{"formula": "Si(100)-(2×1), with one Cl on each dimer atom", "case": "etch step (*Si)2(*SiCl)SiCl → the surface without it + SiCl2(g) (SiCl2 leaving, with its neighbour's Cl; doped with As; As in place of a subsurface Si, two bonds from the site), 1.18 nm² cell", "xc": "r2SCAN+rVV10", "remark": "for the first to leave a perfect terrace; for very heavy doping, and the dopant's effect is uncertain by about 0.1 eV; its k-points omit Γ, so the gap may be too wide", "highest occupied level of the slab (after the step, with any gaseous product gone, relative to vacuum) [eV]": -5.46, "lowest unoccupied level of the slab (after the step, with any gaseous product gone, relative to vacuum) [eV]": -5.26}
{"formula": "h-BN", "case": "Mg substituting for B, spin state with total moment 2 μB for defect charge +1 and 1 μB for defect charge 0", "xc": "DFT (r2SCAN)", "remark": "it has rearranged away from the named sites; such energies were too low in their lab check", "vertical emission energy if radiative (electron capture at charge +1) [eV]": 3.73, "vertical photoionization energy (electron release from charge 0) [eV]": 4.73, "vertical emission energy if radiative (hole capture at charge 0) [eV]": 0.06, "vertical photoionization energy (hole release from charge +1) [eV]": 1.05}
{"formula": "HfSiO4", "sg": "I41/amd", "case": "P on Si's site next to interstitial H, charge -1, spin 1/2, about C1 symmetry, nucleus: O with 1 Si at 1.63 Å and 2 Hf at 2.12 to 2.27 Å, 3.17 Å from the atom with the most spin", "xc": "hybrid DFT (HSE06)", "remark": "this charge is never the stable one", "isotropic ¹⁷O hyperfine coupling a [MHz]": -19.1, "axial ¹⁷O hyperfine coupling b (A∥ = a + 2b) [MHz]": -3.11, "net spin on the atom (in its Voronoi cell) [electrons]": 0.031, "net s spin on the atom (in its PAW sphere) [electrons]": 0.002, "net p spin on the atom (in its PAW sphere) [electrons]": 0.013}
{"formula": "gaseous AlH2I", "case": "name: dihydridoiodoaluminium", "xc": "binary-encounter-Bethe (BEB) theory on G0W0 levels//ωB97X-D3(BJ)", "remark": "not checked against measurements", "electron-impact ionization rate coefficient (Maxwellian electrons, kT = 2 eV) [m³/s]": 4.3e-16, "electron-impact ionization rate coefficient (Maxwellian electrons, kT = 3 eV) [m³/s]": 3.3e-15, "electron-impact ionization rate coefficient (Maxwellian electrons, kT = 5 eV) [m³/s]": 1.9e-14, "electron-impact ionization rate coefficient (Maxwellian electrons, kT = 10 eV) [m³/s]": 8.6e-14}